DFT results

| compound | case | method | remark | result |
|---|---|---|---|---|
| the gas-phase reaction SnH3Br → SnH2Br + H | - | ωB97M-V//PBE0-D3(BJ) | - | BDE at 298 K 308.1 kJ/mol; Gibbs free energy change of the reaction at 298 K and 1 bar 271 kJ/mol; Gibbs free energy change of the reaction at 500 K and 1 bar 245 kJ/mol; Gibbs free energy change of the reaction at 700 K and 1 bar 219 kJ/mol |
| the gas-phase reaction AlF3 → AlF2 + F | - | ωB97M(2)//PBE0-D3(BJ) | not checked against measurements | BDE at 298 K 632.5 kJ/mol |
| gas-phase reaction PH2(OSiMe3) → PH2 + OSiMe3 | - | ωB97M-V//PBE0-D3(BJ) | not checked against measurements | BDE at 298 K 389.6 kJ/mol; Gibbs free energy change of the reaction at 298 K and 1 bar 341 kJ/mol; Gibbs free energy change of the reaction at 500 K and 1 bar 306 kJ/mol; Gibbs free energy change of the reaction at 700 K and 1 bar 272 kJ/mol |
| the gas-phase reaction NiMe2(tmeda) → NiMe(tmeda) + Me | tmeda: tetramethylethylenediamine | ωB97M-V//PBE0-D3(BJ) | unsure, as CCSD(T) disagrees | BDE at 298 K 193.6 kJ/mol; Gibbs free energy change of the reaction at 298 K and 1 bar 135 kJ/mol; Gibbs free energy change of the reaction at 500 K and 1 bar 96 kJ/mol; Gibbs free energy change of the reaction at 700 K and 1 bar 58 kJ/mol |
| gas-phase reaction ZnH(OMe) → ZnH + OMe | - | PBE0-D3(BJ) | not checked against measurements | BDE at 298 K 338.8 kJ/mol; reaction entropy at a temperature of 298 K and a pressure of 1 bar 141 J/(mol K) |
| the gas-phase reaction AlCl2(NH2) → AlCl2 + NH2 | - | ωB97M(2)//PBE0-D3(BJ) | not checked against measurements | BDE at 298 K 450.9 kJ/mol |
| the gas-phase reaction IrF5 → IrF4 + F | - | ωB97M(2)//PBE0-D3(BJ) | not checked against measurements | BDE at 298 K 180.8 kJ/mol |
| gas-phase reaction TeMe(OH) → TeMe + OH | - | ωB97M-V//PBE0-D3(BJ) | not checked against measurements; spin-orbit coupling is treated only roughly | BDE at 298 K 256.4 kJ/mol; Gibbs free energy change of the reaction at 298 K and 1 bar 217 kJ/mol; Gibbs free energy change of the reaction at 500 K and 1 bar 190 kJ/mol; Gibbs free energy change of the reaction at 700 K and 1 bar 163 kJ/mol |
| gas-phase reaction SnMe3(CH2tBu) → SnMe3 + CH2tBu | - | ωB97M(2)//PBE0-D3(BJ) | - | BDE at 298 K 288.7 kJ/mol |
| gas-phase reaction BMe2(NH2) → BMe2 + NH2 | - | r2SCAN-D4//PBE0-D3(BJ) | not checked against measurements | BDE at 298 K 538.1 kJ/mol |
| gas-phase reaction TaCl4Br → TaCl4 + Br | - | CCSD(T)//PBE0-D3(BJ) | - | BDE at 298 K 283.6 kJ/mol |
| the gas-phase reaction BMe2(SH) → BMe2 + SH | - | ωB97M-V//PBE0-D3(BJ) | not checked against measurements | BDE at 298 K 462.1 kJ/mol; Gibbs free energy change of the reaction at 298 K and 1 bar 414 kJ/mol; Gibbs free energy change of the reaction at 500 K and 1 bar 381 kJ/mol; Gibbs free energy change of the reaction at 700 K and 1 bar 347 kJ/mol |
| gas-phase reaction Zr(nBu)(NMe2)3 → Zr(NMe2)3 + nBu | - | PBE0-D3(BJ) | not checked against measurements | BDE at 298 K 278.6 kJ/mol; reaction entropy at a temperature of 298 K and a pressure of 1 bar 196 J/(mol K) |
| gas-phase reaction CuCp(NMe3) → CuCp + NMe3 | - | ωB97M-V//PBE0-D3(BJ) | this method missed its lab check; unsure, as CCSD(T) disagrees | BDE at 298 K 145.5 kJ/mol; Gibbs free energy change of the reaction at 298 K and 1 bar 105 kJ/mol; Gibbs free energy change of the reaction at 500 K and 1 bar 75 kJ/mol; Gibbs free energy change of the reaction at 700 K and 1 bar 45 kJ/mol |
| gas-phase reaction Ge(OMe)2 → Ge(OMe) + OMe | - | CCSD(T)//PBE0-D3(BJ) | not checked against measurements | BDE at 298 K 388.7 kJ/mol |
| the gas-phase reaction BCl3(SMe2) → BCl3 + Me2S | - | PBE0-D3(BJ) | this method missed its lab check | BDE at 298 K 73.5 kJ/mol; reaction entropy at a temperature of 298 K and a pressure of 1 bar 162 J/(mol K) |